Simulation summary

1. N-covered Ir(100) at a coverage of 13.6 N atoms/nm², starting from the clean surface, cell area 1.18 nm²: r2SCAN+rVV10 (remark: a rebuilt layer, which a real surface needn't reach) back bonds broken per computational cell 40